Computed values

Q: What does DFT (r2SCAN) give for an In atom (bonded to 5 O; 3.01 Å from the defect) at interstitial H (charge +1; as a hydroxyl; nearest metals Ga at 2.5 Å, Zn at 2.7 Å, In at 2.9 Å, Ga at 3.0 Å and In at 3.0 Å) in low-density amorphous InGaZnO$_4$ (5.24 g/cm³) (remark: such values missed their lab check, which had only other elements; a learned potential made the glass)?
A: The quadrupole coupling C_Q of ¹¹⁵In is -159 MHz and the field-gradient asymmetry η is 0.79.